Relaxed structures from a DFT study of the N vacancy at the perfect basal screw dislocation in AlN (P63mc)

They can include metastable forms and reference structures, such as a clean host or a free molecule. Learned potentials proposed many of the starting structures, and made any amorphous part.

The defect in the perfect supercell (Al288N287, charge -2, net moment 1 μB), relaxed in r2SCAN:
575
Lattice="16.144 -14.9349 0 16.144 14.9349 0 0 0 12.4276" pbc="T T T"
N 17.867 -12.962 0
Al 14.35 -12.456 -0.001
N 14.339 -10.552 0
N 19.728 -10.58 0.005
Al 12.549 -9.971 0
Al 17.942 -10.007 0.001
N 12.544 -8.07 0
N 17.933 -8.082 0.001
N 23.33 -8.064 0.001
Al 8.958 -7.483 0
Al 14.339 -7.482 0
Al 19.731 -7.509 0.002
N 8.962 -5.587 0
N 14.339 -5.581 0
N 19.73 -5.595 0.001
N 25.122 -5.582 0
Al 7.162 -4.989 -0.001
Al 12.545 -4.992 0
Al 17.936 -5.01 0
Al 23.324 -5.006 0
N 7.167 -3.098 0
N 12.549 -3.093 0.001
N 17.936 -3.105 0
N 23.324 -3.103 0
Al 8.944 -2.49 0
Al 14.342 -2.511 0
Al 19.731 -2.52 0
Al 25.119 -2.512 -0.001
N 8.954 -0.593 0.002
N 14.346 -0.61 0
N 19.731 -0.619 0
N 25.113 -0.611 -0.001
Al 7.117 -0.006 0.004
Al 12.548 -0.018 0.001
Al 17.936 -0.029 0
Al 23.32 -0.027 -0.001
Al 28.705 -0.012 -0.001
N 7.181 1.904 0.006
N 12.56 1.883 0.001
N 17.938 1.869 0
N 23.317 1.872 -0.001
N 28.692 1.889 -0.001
Al 3.582 2.36 0.01
Al 8.965 2.474 0.002
Al 14.351 2.467 0
Al 19.731 2.459 -0.001
Al 25.111 2.466 -0.001
N 8.983 4.38 0.001
N 14.356 4.365 0
N 19.732 4.354 -0.001
N 25.109 4.364 -0.001
Al 17.938 4.949 -0.001
Al 7.184 4.966 0.001
Al 12.563 4.962 0
Al 23.315 4.951 -0.001
N 23.316 6.843 0
N 12.565 6.861 0
Al 8.977 7.451 0
Al 14.361 7.452 -0.001
Al 4.438 0.021 1.4
Al 20.625 -10.007 1.549
Al 6.25 -2.481 1.546
N 0.909 -0.589 1.525
Al 31.418 -0.006 1.536
Al 20.625 9.93 1.546
Al 15.266 9.951 1.549
N 15.259 11.846 1.549
Al 17.074 12.455 1.526
N 15.229 -13.038 1.559
Al 17.028 -12.442 1.555
N 11.651 -10.561 1.554
N 17.024 -10.534 1.57
Al 15.239 -9.966 1.556
N 9.856 -8.076 1.554
N 15.234 -8.063 1.554
N 20.631 -8.081 1.556
Al 11.648 -7.481 1.553
Al 17.037 -7.496 1.551
Al 22.423 -7.497 1.555
N 6.28 -5.606 1.551
N 11.649 -5.582 1.554
N 17.034 -5.588 1.553
N 22.425 -5.589 1.554
Al 9.852 -4.987 1.552
Al 15.241 -5.001 1.554
Al 20.629 -5.01 1.553
Al 26.02 -4.995 1.553
N 4.492 -3.141 1.559
N 9.857 -3.09 1.552
N 15.242 -3.099 1.554
N 20.63 -3.105 1.553
N 26.017 -3.095 1.553
Al 11.646 -2.502 1.553
Al 17.037 -2.517 1.553
Al 22.425 -2.518 1.553
Al 27.815 -2.503 1.551
N 6.299 -0.596 1.585
N 11.654 -0.602 1.554
N 17.039 -0.616 1.553
N 22.422 -0.617 1.553
N 27.803 -0.604 1.553
Al 9.849 -0.012 1.552
Al 15.243 -0.024 1.553
Al 20.628 -0.03 1.553
Al 26.013 -0.02 1.553
N 9.872 1.891 1.557
N 15.248 1.875 1.554
N 20.628 1.868 1.553
N 26.005 1.879 1.553
N 4.521 1.975 1.614
Al 6.288 2.493 1.567
Al 11.661 2.473 1.554
Al 17.041 2.462 1.554
Al 22.421 2.461 1.553
Al 27.801 2.473 1.553
N 6.301 4.401 1.558
N 11.669 4.375 1.555
N 17.043 4.358 1.554
N 22.421 4.357 1.554
Al 20.627 4.949 1.554
Al 9.873 4.964 1.555
Al 15.251 4.957 1.553
Al 26.003 4.961 1.553
N 20.628 6.84 1.555
N 9.877 6.867 1.555
N 15.251 6.852 1.553
Al 17.047 7.444 1.553
Al 22.419 7.442 1.552
Al 11.67 7.453 1.553
N 17.046 9.331 1.556
N 11.67 9.353 1.552
N 17.936 -13.026 3.107
Al 14.346 -12.458 3.107
N 14.337 -10.554 3.11
N 19.722 -10.532 3.125
Al 12.548 -9.971 3.107
Al 17.932 -9.965 3.113
N 12.545 -8.069 3.107
N 17.932 -8.06 3.112
N 23.33 -8.063 3.113
Al 8.959 -7.481 3.106
Al 14.341 -7.482 3.108
Al 19.733 -7.497 3.105
N 8.961 -5.585 3.107
N 14.34 -5.581 3.108
N 19.731 -5.589 3.107
N 25.122 -5.581 3.107
Al 7.162 -4.986 3.101
Al 12.545 -4.993 3.107
Al 17.935 -5.008 3.106
Al 23.324 -5.003 3.106
N 7.17 -3.094 3.106
N 12.549 -3.093 3.107
N 17.936 -3.103 3.107
N 23.324 -3.1 3.106
N 28.711 -3.09 3.105
Al 3.598 -2.479 3.071
Al 8.953 -2.495 3.106
Al 14.343 -2.51 3.107
Al 19.731 -2.519 3.106
Al 25.119 -2.511 3.106
N 3.609 -0.587 3.084
N 8.976 -0.597 3.116
N 14.347 -0.61 3.107
N 19.73 -0.618 3.107
N 25.114 -0.611 3.106
N 30.501 -0.596 3.099
Al 1.825 0.001 3.06
Al 7.169 -0.003 3.111
Al 12.55 -0.017 3.107
Al 17.936 -0.029 3.107
Al 23.32 -0.026 3.107
Al 28.712 -0.014 3.103
N 7.195 1.901 3.122
N 12.561 1.883 3.108
N 17.938 1.87 3.107
N 23.317 1.873 3.107
N 28.692 1.887 3.108
Al 3.593 2.494 3.119
Al 8.976 2.479 3.113
Al 14.352 2.468 3.108
Al 19.731 2.46 3.107
Al 25.11 2.468 3.106
N 8.982 4.383 3.111
N 14.357 4.367 3.108
N 19.732 4.356 3.107
N 25.107 4.366 3.107
Al 7.183 4.968 3.111
Al 12.564 4.963 3.108
Al 17.939 4.952 3.107
Al 23.314 4.955 3.107
N 17.939 6.845 3.108
N 12.566 6.863 3.107
N 23.314 6.851 3.108
Al 19.731 7.444 3.106
Al 8.978 7.452 3.108
Al 14.361 7.455 3.105
N 19.73 9.331 3.108
N 14.361 9.353 3.104
Al 12.571 9.946 3.104
Al 17.946 9.95 3.099
N 17.944 11.843 3.098
Al 14.369 12.441 3.098
N 0.912 -0.588 4.644
Al 4.486 -0.003 4.638
Al 31.409 -0.009 4.65
Al 17.058 12.449 4.646
N 15.243 -13.041 4.66
Al 17.043 -12.458 4.658
N 11.65 -10.561 4.661
N 17.031 -10.551 4.666
Al 15.241 -9.971 4.661
Al 20.629 -9.966 4.665
N 9.856 -8.074 4.66
N 15.238 -8.067 4.661
N 20.634 -8.062 4.666
Al 11.649 -7.481 4.66
Al 17.035 -7.484 4.662
Al 22.427 -7.485 4.663
N 6.273 -5.587 4.659
N 11.649 -5.581 4.661
N 17.034 -5.582 4.662
N 22.427 -5.582 4.662
Al 9.852 -4.989 4.659
Al 15.239 -4.997 4.661
Al 20.629 -5.005 4.66
Al 26.02 -4.995 4.66
N 4.48 -3.087 4.653
N 9.859 -3.091 4.661
N 15.242 -3.097 4.661
N 20.63 -3.102 4.66
N 26.018 -3.095 4.66
Al 6.27 -2.492 4.655
Al 11.649 -2.503 4.661
Al 17.037 -2.515 4.66
Al 22.425 -2.516 4.66
Al 27.816 -2.503 4.657
N 6.285 -0.594 4.668
N 11.662 -0.604 4.663
N 17.039 -0.615 4.66
N 22.422 -0.616 4.66
N 27.808 -0.603 4.658
Al 9.864 -0.011 4.664
Al 15.244 -0.023 4.66
Al 20.628 -0.03 4.66
Al 26.015 -0.02 4.659
N 4.488 1.901 4.674
N 9.877 1.891 4.667
N 15.249 1.876 4.661
N 20.627 1.869 4.66
N 26.005 1.88 4.66
Al 6.278 2.48 4.662
Al 11.664 2.475 4.663
Al 17.042 2.464 4.661
Al 22.42 2.463 4.66
Al 27.8 2.473 4.66
N 6.283 4.387 4.664
N 11.67 4.376 4.662
N 17.044 4.361 4.661
N 22.419 4.36 4.66
Al 9.874 4.965 4.663
Al 15.253 4.961 4.66
Al 20.627 4.954 4.66
Al 26.002 4.962 4.66
N 20.627 6.849 4.66
N 9.878 6.867 4.662
N 15.254 6.859 4.659
Al 11.671 7.455 4.66
Al 17.049 7.455 4.658
Al 22.416 7.453 4.659
N 11.67 9.355 4.659
N 17.048 9.35 4.658
Al 15.26 9.951 4.657
Al 20.623 9.954 4.651
N 15.257 11.848 4.656
N 17.936 -13.037 6.213
Al 14.35 -12.459 6.212
N 14.339 -10.556 6.213
N 19.73 -10.549 6.217
Al 12.549 -9.971 6.213
Al 17.935 -9.973 6.215
N 12.546 -8.07 6.214
N 17.934 -8.066 6.215
N 23.328 -8.067 6.216
Al 8.959 -7.48 6.213
Al 14.341 -7.483 6.214
Al 19.731 -7.486 6.216
N 8.96 -5.583 6.214
N 14.341 -5.582 6.214
N 19.729 -5.583 6.215
N 25.121 -5.582 6.214
Al 7.163 -4.986 6.213
Al 12.545 -4.993 6.214
Al 17.934 -5.001 6.215
Al 23.325 -4.999 6.214
N 7.169 -3.091 6.214
N 12.55 -3.093 6.215
N 17.936 -3.1 6.214
N 23.324 -3.098 6.214
N 28.71 -3.09 6.212
Al 3.592 -2.487 6.21
Al 8.957 -2.497 6.215
Al 14.343 -2.509 6.215
Al 19.731 -2.518 6.214
Al 25.12 -2.51 6.213
N 3.597 -0.59 6.208
N 8.971 -0.598 6.216
N 14.349 -0.609 6.215
N 19.731 -0.617 6.214
N 25.114 -0.61 6.212
N 30.503 -0.596 6.209
Al 1.804 -0.007 6.211
Al 7.17 -0.006 6.219
Al 12.554 -0.016 6.216
Al 17.936 -0.029 6.214
Al 23.32 -0.026 6.213
Al 28.71 -0.014 6.211
N 7.181 1.897 6.218
N 12.563 1.884 6.216
N 17.938 1.87 6.214
N 23.316 1.873 6.213
N 28.696 1.887 6.212
Al 3.59 2.477 6.219
Al 8.97 2.477 6.217
Al 14.354 2.47 6.215
Al 19.731 2.461 6.213
Al 25.109 2.469 6.212
N 8.977 4.381 6.216
N 14.357 4.369 6.214
N 19.731 4.358 6.212
N 25.106 4.368 6.213
Al 7.179 4.963 6.217
Al 12.565 4.964 6.215
Al 17.94 4.957 6.213
Al 23.313 4.959 6.213
N 12.567 6.864 6.214
N 17.94 6.854 6.212
N 23.313 6.856 6.213
Al 8.977 7.452 6.215
Al 14.361 7.456 6.213
Al 19.733 7.455 6.212
N 19.733 9.349 6.21
N 14.36 9.354 6.211
Al 12.57 9.946 6.213
Al 17.944 9.954 6.211
N 17.939 11.85 6.21
Al 14.366 12.44 6.211
N 15.241 -13.041 7.765
Al 17.043 -12.46 7.77
N 11.649 -10.56 7.765
N 17.031 -10.552 7.763
Al 15.242 -9.972 7.766
Al 20.628 -9.972 7.771
N 9.856 -8.074 7.766
N 15.238 -8.068 7.767
N 20.633 -8.065 7.767
Al 11.648 -7.481 7.767
Al 17.036 -7.486 7.768
Al 22.426 -7.487 7.768
N 6.274 -5.588 7.767
N 11.649 -5.581 7.767
N 17.034 -5.583 7.767
N 22.426 -5.584 7.767
Al 9.852 -4.988 7.769
Al 15.24 -4.998 7.768
Al 20.629 -5.005 7.769
Al 26.02 -4.995 7.767
N 4.48 -3.092 7.764
N 9.858 -3.09 7.769
N 15.242 -3.097 7.768
N 20.63 -3.102 7.768
N 26.017 -3.095 7.766
Al 6.268 -2.494 7.773
Al 11.648 -2.503 7.769
Al 17.037 -2.515 7.769
Al 22.425 -2.516 7.768
Al 27.814 -2.503 7.766
N 0.908 -0.589 7.772
N 6.282 -0.596 7.765
N 11.658 -0.603 7.769
N 17.039 -0.615 7.768
N 22.422 -0.615 7.766
N 27.803 -0.604 7.762
Al 4.483 -0.007 7.787
Al 9.857 -0.011 7.773
Al 15.244 -0.023 7.769
Al 20.628 -0.029 7.767
Al 26.012 -0.02 7.765
Al 31.406 -0.01 7.771
N 4.486 1.898 7.763
N 9.873 1.89 7.768
N 15.249 1.876 7.768
N 20.628 1.869 7.766
N 26.004 1.88 7.765
Al 6.275 2.477 7.775
Al 11.662 2.474 7.768
Al 17.042 2.463 7.766
Al 22.42 2.463 7.766
Al 27.799 2.474 7.764
N 6.283 4.384 7.769
N 11.669 4.375 7.767
N 17.044 4.36 7.765
N 22.419 4.359 7.765
Al 9.873 4.964 7.769
Al 15.253 4.96 7.767
Al 20.627 4.953 7.765
Al 26.002 4.962 7.766
N 20.627 6.847 7.762
N 9.877 6.866 7.768
N 15.253 6.858 7.766
Al 11.67 7.454 7.767
Al 17.048 7.454 7.766
Al 22.416 7.452 7.767
N 17.047 9.349 7.763
N 11.67 9.354 7.766
Al 15.26 9.95 7.767
Al 20.623 9.951 7.771
N 15.255 11.847 7.765
Al 17.057 12.449 7.773
N 17.931 -13.03 9.32
Al 14.342 -12.457 9.317
N 14.336 -10.553 9.317
N 19.723 -10.543 9.312
Al 12.547 -9.97 9.319
Al 17.934 -9.97 9.318
N 12.545 -8.069 9.32
N 17.933 -8.064 9.318
N 23.328 -8.067 9.319
Al 8.958 -7.481 9.32
Al 14.341 -7.483 9.32
Al 19.733 -7.498 9.326
N 8.961 -5.585 9.321
N 14.34 -5.582 9.32
N 19.731 -5.59 9.322
N 25.121 -5.583 9.32
Al 7.161 -4.986 9.326
Al 12.545 -4.993 9.321
Al 17.935 -5.008 9.323
Al 23.324 -5.003 9.322
N 7.169 -3.094 9.322
N 12.549 -3.093 9.322
N 17.936 -3.104 9.321
N 23.324 -3.101 9.321
N 28.707 -3.092 9.319
Al 3.595 -2.482 9.344
Al 8.951 -2.494 9.324
Al 14.342 -2.51 9.322
Al 19.731 -2.519 9.322
Al 25.119 -2.511 9.32
N 3.602 -0.598 9.323
N 8.964 -0.597 9.321
N 14.347 -0.61 9.322
N 19.731 -0.618 9.321
N 25.113 -0.611 9.319
N 30.486 -0.597 9.314
Al 7.148 -0.008 9.336
Al 12.549 -0.017 9.324
Al 17.936 -0.029 9.321
Al 23.32 -0.026 9.32
Al 28.703 -0.013 9.317
N 7.187 1.896 9.318
N 12.56 1.883 9.322
N 17.938 1.87 9.32
N 23.317 1.873 9.319
N 28.689 1.888 9.316
Al 3.591 2.477 9.326
Al 8.969 2.475 9.322
Al 14.352 2.468 9.321
Al 19.731 2.46 9.319
Al 25.11 2.467 9.319
N 8.979 4.38 9.32
N 14.356 4.367 9.319
N 19.732 4.356 9.318
N 25.108 4.366 9.319
Al 7.179 4.963 9.324
Al 12.563 4.962 9.321
Al 17.939 4.951 9.319
Al 23.314 4.954 9.319
N 17.938 6.842 9.316
N 23.314 6.849 9.317
N 12.566 6.862 9.32
Al 19.73 7.44 9.317
Al 8.976 7.45 9.322
Al 14.36 7.454 9.32
N 19.727 9.325 9.312
N 14.359 9.351 9.319
Al 12.57 9.945 9.32
Al 17.945 9.947 9.322
N 17.94 11.838 9.32
Al 14.365 12.44 9.323
Al 1.821 -0.006 9.364
N 4.496 -3.16 10.847
N 4.506 1.948 10.841
N 15.223 -13.036 10.865
Al 17.025 -12.443 10.872
N 11.651 -10.56 10.873
N 17.023 -10.535 10.86
Al 15.238 -9.967 10.872
Al 20.623 -10.009 10.886
N 9.856 -8.076 10.873
N 15.234 -8.064 10.874
N 20.631 -8.083 10.875
Al 11.648 -7.481 10.874
Al 17.037 -7.497 10.878
Al 22.422 -7.497 10.875
N 6.283 -5.61 10.875
N 11.649 -5.582 10.874
N 17.034 -5.589 10.875
N 22.425 -5.589 10.874
Al 9.851 -4.988 10.875
Al 15.241 -5.001 10.875
Al 20.629 -5.01 10.876
Al 26.02 -4.996 10.874
N 9.857 -3.09 10.876
N 15.242 -3.099 10.875
N 20.63 -3.105 10.875
N 26.017 -3.096 10.873
Al 6.245 -2.483 10.882
Al 11.645 -2.502 10.876
Al 17.038 -2.517 10.875
Al 22.425 -2.518 10.874
Al 27.814 -2.503 10.873
N 0.861 -0.596 10.869
N 6.267 -0.599 10.867
N 11.653 -0.603 10.876
N 17.039 -0.616 10.874
N 22.422 -0.617 10.873
N 27.802 -0.604 10.872
Al 9.847 -0.012 10.879
Al 15.243 -0.024 10.875
Al 20.628 -0.03 10.874
Al 26.012 -0.02 10.873
Al 31.394 -0.004 10.875
N 9.871 1.89 10.876
N 15.248 1.875 10.874
N 20.628 1.868 10.873
N 26.005 1.879 10.873
Al 6.274 2.478 10.875
Al 11.659 2.472 10.876
Al 17.041 2.461 10.874
Al 22.421 2.461 10.873
Al 27.8 2.473 10.873
N 6.295 4.392 10.876
N 11.669 4.374 10.874
N 17.043 4.358 10.873
N 22.421 4.357 10.873
Al 20.627 4.948 10.872
Al 9.872 4.963 10.875
Al 15.251 4.956 10.874
Al 26.002 4.96 10.873
N 20.628 6.839 10.87
N 9.877 6.865 10.874
N 15.25 6.852 10.873
Al 17.046 7.442 10.871
Al 22.42 7.44 10.874
Al 11.67 7.453 10.874
N 17.045 9.329 10.866
N 11.67 9.352 10.873
Al 15.264 9.948 10.873
Al 20.626 9.919 10.871
N 15.252 11.84 10.87
Al 17.064 12.454 10.887
Al 4.364 -0.024 11.079
N 28.708 -3.092 12.426
Al 3.596 -2.42 12.407
N 30.486 -0.597 12.425
Al 1.956 0.017 12.388
N 17.937 6.84 12.426
Al 19.732 7.433 12.426
N 14.361 9.349 12.426
N 19.733 9.312 12.425
Al 12.572 9.944 12.426
Al 17.947 9.928 12.423
N 17.926 11.791 12.42
Al 14.368 12.439 12.424
